First-principles data

[DFT (r2SCAN)] Mo₃Al (space group No. 223), He interstitial, another low site, He next to 3 Mo and 1 Al, 1.68 Å from the nearest ideal Al site (remark: not checked against measurements): relative energy E_rel with respect to the site most favoured by r2SCAN (He with 3 Mo and 2 Al neighbours, no zero-point correction) = 0.17 eV